Crystal; Case; Functional; Remark; Thermodynamically stable charge state over the entire 4H-SiC band gap [e]
Si vacancy with added 4 H near the interface of SiO2 on the polar faces of 4H-SiC; 0.7 Å deep in 4H-SiC, interface 1, Si-face (0001) 4H-SiC/SiO2; TASK; "one site in one model; shallow levels aren't counted"; 0.00